r2SCAN meta-GGA gives S replacing N (SN) in AlN (charge state +1) an on-site force constant of S (softest direction) of 17.8 eV/Å², an on-site force constant of S (intermediate direction) of 19.3 eV/Å² and an on-site force constant of S (stiffest direction) of 19.3 eV/Å².

DFT (PBEsol) gives S replacing O (SO) in wurtzite BeO (No. 186) (zero net charge) an on-site force constant of S (softest direction) of 25.0 eV/Å², an on-site force constant of S (intermediate direction) of 25.0 eV/Å² and an on-site force constant of S (stiffest direction) of 25.1 eV/Å².

HSE06 hybrid DFT predicts that S replacing O (SO) in ZnO (zero net charge) has an on-site force constant of S (softest direction) of 13.1 eV/Å², an on-site force constant of S (intermediate direction) of 13.6 eV/Å² and an on-site force constant of S (stiffest direction) of 13.6 eV/Å².

r2SCAN meta-GGA gives S on P's site in zinc-blende GaP (F-43m) (charge +1) an on-site force constant of S (in any direction) of 8.1 eV/Å².

r2SCAN meta-GGA predicts that S on C's site in C (Fd-3m) (charge +2) has an on-site force constant of S (in any direction) of 49.0 eV/Å².

r2SCAN meta-GGA predicts that S replacing C (SC) in 4H-SiC (4H host, defect with net charge +2 on the hexagonal carbon lattice site) has an on-site force constant of S (softest direction) of 19.5 eV/Å², an on-site force constant of S (intermediate direction) of 19.8 eV/Å² and an on-site force constant of S (stiffest direction) of 19.8 eV/Å².

HSE06 hybrid DFT gives S replacing O (SO) in corundum (Al2O3) (zero net charge) an on-site force constant of S (softest direction) of 13.0 eV/Å², an on-site force constant of S (intermediate direction) of 29.6 eV/Å² and an on-site force constant of S (stiffest direction) of 40.4 eV/Å².

r2SCAN meta-GGA gives S replacing As (SAs) in InAs (charge state +1) (remark: the host's gap nearly or wholly closes in this functional) an on-site force constant of S (in any direction) of 5.7 eV/Å².

DFT (PBEsol) gives S on N's site in BN (F-43m) (charge +1) an on-site force constant of S (in any direction) of 41.3 eV/Å².